DFT results

compound	symmetry	method	result
CaB12H12	C2/c	r2SCAN meta-GGA	vibrational Helmholtz energy A_vib at 50 K 189 meV atom⁻¹; vibrational Helmholtz energy A_vib at 100 K 189 meV atom⁻¹; vibrational Helmholtz energy A_vib at 200 K 185 meV atom⁻¹; vibrational Helmholtz energy A_vib at 298 K 180 meV atom⁻¹; vibrational Helmholtz energy A_vib at 600 K 144 meV atom⁻¹; vibrational Helmholtz energy A_vib at 1000 K 57 meV atom⁻¹
MgZn2-type Ru2Zr	-	r2SCAN meta-GGA	Drude plasma frequency 2.9 eV; rms Fermi velocity 0.24 ×10⁶ m/s; total density of states at EF (spin up + spin down) 0.93 per eV per atom; electron-phonon coupling strength 0.86; electron-phonon coupling parameter for transport 0.88; phonon energy at which the cumulative transport electron-phonon coupling reaches half its total 16 meV